DFT results

1. gaseous SnMeI2, name: diiodo(methyl)tin: ωB97M-V//ωB97X-D3(BJ) energy of the relaxed cation relative to the cation at the neutral geometry -0.82 eV, E(anion//anion) − E(anion//neutral) -0.76 eV
2. +2 charge state of a peroxide created by self-trapping of holes in a-In-Ga-O (In-to-Ga ratio of 1 to 2), in the few-Å vicinity of a VBM O atom, initially threefold coordinated (Ga 1.87 Å, In 2.02 Å, In 2.05 Å): DD-PBE0 (remark: a learned potential made the glass; not checked against measurements, and a related check on crystals missed; one site in one model) (+2/0) CTL below the CBM 1.95 eV, (+2/0) CTL above the VBM 1.85 eV
3. ZnO (space group P63mc) doped with 2.6×10²¹ cm⁻³ Ge (6.25% of the Zn sublattice), periodically repeated neutral dopants, lattice constants fixed at the undoped r2SCAN values, no SOC: LAK on r²SCAN geometries (remark: not checked against measurements) computed average position of the impurity-derived gap band with respect to the valence band top 0.87 eV, computed lower edge of the impurity band (IB) in the bandgap relative to EV 0.25 eV, computed top of the impurity band in the band gap, measured from the valence band maximum 1.06 eV, filling fraction of the dopant-induced band in the gap 100 %, proportion of the impurity-induced gap states residing on germanium 24 %, total projected weight of the in-gap impurity states on Ge's neighbors 51 %
4. the Σ41 (443)[1-10] symmetric tilt grain boundary in diamond-cubic Si: r²SCAN (remark: from thin grains and few k-points, so it can be tenths of an eV off; the cell has a built-in field) energy of the highest occupied state relative to the bulk valence-band top -0.05 eV, lowest unoccupied level measured from the bulk CBM -0.03 eV
5. polar orthorhombic (Pca21) ZrO2 with Y on 12.5% of the cation sites and Mo on 6.25% of the cation sites, stress-free, one quasi-random Zr26Y4Mo2O64 cell: DFT-LDA (remark: not checked against measurements) average high-frequency dielectric constant ε∞ 5.60
6. SiMe3(NMe2) adsorbed on bare β-Mo2N(001), coverage 0.69 per nm², intact: r²SCAN+rVV10 (remark: the surface is metastable, as it has a lower form) surface deformation energy 0.15 eV, ΔE_def of the adsorbate 0.34 eV, interaction term of the adsorption energy, with adsorbate and surface in their deformed geometries -2.12 eV, nonlocal dispersion contribution to the adsorption energy -0.76 eV
7. process HF + Ti(OH)3(OSi(OH)3) → SiF(OH)3 + Ti(OH)4 in the aqueous phase, in pure water, 1 M undissociated molecules, continuum solvation only: PBE0-D3(BJ)/SMD//B3LYP-D4 (remark: checked against only a few measurements; the continuum hydrates HF too weakly) Gibbs free energy change for the reaction at 25 °C -27.8 kJ mol⁻¹
8. non-crystalline Si3N4 with 4.3 surface NH2 and 4.3 surface NH per square nanometer, reaction NH2* + benzotriazole → C6H4N3* + NH3, A = 1.16 nm², P = 10 Pa: transition-state theory on rev-vdW-DF2//r²SCAN+rVV10 (remark: this method missed its lab check on sticking probabilities; its edge-sharing tetrahedra may be unusually reactive; one patch of a glass that a learned potential made; the saddle may be that of another motion; the slab has a lower form) log₁₀ of the net reaction rate per surface site (s⁻¹) at 150 °C, side reactions ignored -2.4, log₁₀ of the net reaction rate per surface site (s⁻¹) at 250 °C, side reactions ignored -2.0, log₁₀ of the net reaction rate per surface site (s⁻¹) at 350 °C, side reactions ignored -1.7, log₁₀ of the net reaction rate per surface site (s⁻¹) at 450 °C, side reactions ignored -1.4